Simulation summary

Task: estimate the r2SCAN result for a (10-1)-oriented monoclinic ScTiO3 surface in Cc.
Answer: surface energy σ 1.4 J/m2